{"formula": "In5Ga3As8", "sg": "R3", "case": "Si substituting for Ga, 1 in 6", "xc": "SevenNet-l3i5 (machine-learned potential)", "energy of substitution [eV]": 0.5}
{"formula": "YLuO3", "sg": "R3c", "xc": "MS-PBEl", "electron band mass [m_0]": 0.45}
{"formula": "rhombohedral Ba1 Mg1 O8 S2", "sg": "#148", "case": "neutral Vac_Ba, 48-atom cell, from the pure elements", "xc": "r²SCAN+D3(BJ)", "formation enthalpy [eV]": 12.4}
{"formula": "V6Au", "sg": "R-3", "case": "(10-10) surface, 12.9 Å film", "xc": "r2SCAN", "DOS near EF (about ±0.2 eV) [states/eV per atom]": 1.032}
{"formula": "tetragonal Pd1 Rh2 Zn3", "sg": "#123", "xc": "HSE06", "theoretical energy band gap [eV]": 0.0}
{"formula": "trigonal Ba3 Ca1 O9 Ru2", "sg": "#164", "xc": "r2SCAN", "total magnetic moment per cell [Bohr magnetons]": 12}
{"formula": "trigonal Ge1 O6 Sr1 Te1(11-20) slab", "sg": "#149", "case": "10.2 Å film", "xc": "TASK", "ionization potential [eV]": 7.1}
{"formula": "monoclinic Au1 Cr1 Pd3", "sg": "#15", "xc": "MACE-MPA-0 (machine-learned potential)", "remark": "not the ground state", "enthalpy of formation [eV per atom]": -0.1}
{"formula": "orthorhombic cadmium(II) selenide", "sg": "#59", "case": "P_Se (site 1 of 2), 1 in 12", "xc": "HSE06", "remark": "doubtful: it includes the strain energy of another functional's geometry", "energy of substitution [eV]": 2.6}
{"formula": "rhombohedral C2 Hf3 N3 Ti2", "sg": "#166", "case": "neutral Vac_Hf (next to 6 N), 40-atom cell", "xc": "MVS", "DOS near EF (about ±0.4 eV) [states/eV per atom]": 0.234}
{"formula": "Cu2 La1 Si2 Y1", "case": "(11-20)-oriented film, about 8 Å thick (on the ordered crystal's own axes)", "xc": "PBEsol", "a-axis lattice constant [Å]": 7.177, "b-axis lattice constant [Å]": 7.777, "average nearest-neighbor distance ⟨dNN⟩ [Å]": 2.538, "vertical distance between the top and bottom atoms [Å]": 6.212}
{"formula": "BaCuBSe3", "sg": "C2/m", "xc": "HISS+SOC", "theoretical energy band gap [eV]": 2.1}